When CsAgCuF5 (C2/c) is calculated with r²SCAN+U+rVV10, the bulk modulus is 45 GPa. We ran r2SCAN meta-GGA on trigonal strontium magnesium sulfide Sr2Mg3S5 (P3) and found that its magnetic moment is 0.00 μB per atom. We ran r2SCAN meta-GGA on rhombohedral lanthanum hafnium nitride La3Hf4N3 (R3) and found that its density is 9.94 g/cm3, its energy above the convex hull of competing phases is 303 meV per atom, its atomisation energy per atom is 6.05 eV atom⁻¹ and its DOS at EF is 0.49 per eV per atom. We ran r2SCAN meta-GGA on a (10-10)-oriented surface of hexagonal NbWFe4 intermetallic (P63mc) and found that its work function Φ is 4.35 eV. When orthorhombic chromium tin sulfide Cr2Sn2S5 (Pnma) is calculated with r²SCAN+rVV10, the formation enthalpy is -0.78 eV atom⁻¹. When trigonal chromium tin telluride Cr2SnTe5 (P3) is calculated with r²SCAN+rVV10, the formation enthalpy is -0.32 eV atom⁻¹. When triclinic bismuth iron palladium oxide Bi2FePdO6 (P1) is calculated with r²SCAN+U+rVV10, the density is 8.84 g/cm3 and the energy above the convex hull of competing phases is 28 meV per atom. We ran r2SCAN meta-GGA on MgMn4Ge3 (P63/mmc) and found that its formation enthalpy is -0.16 eV atom⁻¹. We ran HSE06 hybrid DFT on tetragonal barium sulfate (BaSO4) (P4/nmm) and found that its computed energy band gap is 6.51 eV. We ran r²SCAN+U on orthorhombic MoMnBO4 (Pnma) and found that its energy gain ΔE of the spin-spiral (SS) state vs. the lowest collinear state is 0.2 meV per magnetic atom. When orthorhombic rhenium palladium phosphide RePdP2 (Pmc21) is calculated with r²SCAN+rVV10, the computed energy band gap is 0.00 eV. We ran r2SCAN meta-GGA on hexagonal strontium ruthenium antimonide Sr3RuSb3 (P63/mcm) and found that its average volume per atom is 33.3 Å³ per atom.